{"compound": "zinc-blende Si0.5Ge0.5", "system": "Ga-on-Si substitution complexed with H in an interstitial position (Ga_Si–H_i), an ordered alloy, charge -1, spin 1/2, about Cs symmetry, nucleus: Si with 4 Ge at 2.39 to 2.40 Å, 8.23 Å from the atom with the most spin, mean of 2 alike", "method": "DD-PBE0 on HSE06 geometries", "remark": "this charge is never the stable one; probably depends on the cell's size; the isotropic part lacks core polarization", "²⁹Si Fermi contact term [MHz]": -23.9, "axial component b of the ²⁹Si hyperfine tensor (A∥ = a + 2b) [MHz]": -1.05}
{"compound": "Ru(chd)(CO)3 adsorbed on Ru(10-15) precovered with 5.9 CO per nm²", "system": "1.69 nm² cell, chd: 1,3-cyclohexadiene", "method": "rev-vdW-DF2", "remark": "this method missed its lab check on clean surfaces", "surface binding energy of the adsorbate, E_b (negative if bound) [eV]": -3.89}